DFT results

| Compound | Symmetry | Method | Formation energy [eV per atom] | measured |
|---|---|---|---|---|
| Tl2O | P-3m1 | r2SCAN+rVV10 | -0.68 | Tl2O (R-3m): formation enthalpy -0.6056 eV/atom (298 K) |
| strontium metaantimonate | C2/m, no. 12 | hybrid DFT (HSE06) | -1.79 | - |
| Cs₂Se₂O₅ | C2/c, no. 15 | r2SCAN+rVV10 | -1.37 | - |
| Na₂MgIn₄ | I4/mmm, no. 139 | DFT (r2SCAN) | -0.19 | - |
| AgSb₂S₃Cl | P2₁/m, no. 11 | r2SCAN+rVV10 | -0.39 | - |
| MgMnB₄ | Cmmm, no. 65 | DFT (r2SCAN) | -0.29 | - |
| NiTa₄Te₄ | P4/mcc, no. 124 | r2SCAN+rVV10 | -0.37 | - |
| niobium dioxyfluoride | Cm, no. 8 | DFT (r2SCAN) | -3.06 | - |
| Sr₂Hf(CN₂)₄ | C2/m, no. 12 | DFT (r2SCAN) | -0.82 | - |
| LiAgBr₂ | P4̄m2, no. 115 | DFT (r2SCAN) | -1.08 | - |
| ZrTe | P4/nmm | r2SCAN+rVV10 | -1.02 | - |
| NaSrHg₂ | P4/nmm, no. 129 | DFT (r2SCAN) | -0.41 | - |